Formula & Space group & System & Method & Remark & Result \\
\hline
wurtzite AlN & - & Zn incorporated on the Al sublattice paired with a N monovacancy, net spin 1 μB at charge +1 and 0 μB at charge 0 & hybrid DFT (HSE06) & such barriers missed their lab check, and real ones can be far lower & classical electron capture barrier at charge +1 from the configuration coordinate diagram 2.10 eV; electron capture barrier from Marcus theory (initial charge state +1) 2.07 eV; classical hole capture barrier at charge 0 from the configuration coordinate diagram 0.06 eV; non-radiative hole-capture barrier by Marcus theory, starting from charge state 0 0.03 eV \\
HfZrO$_4$ (hafnium zirconium oxide) & Pc, monoclinic & Au incorporated on the Hf sublattice, net spin 0 μB at charge +1 and 1 μB at charge 0 & DD-r2SCAN & the host also self-traps holes; such barriers missed their lab check, and real ones can be far lower & classical hole capture barrier at charge 0 from the configuration coordinate diagram 0.01 eV; non-radiative hole-capture barrier by Marcus theory, starting from charge state 0 0.00 eV \\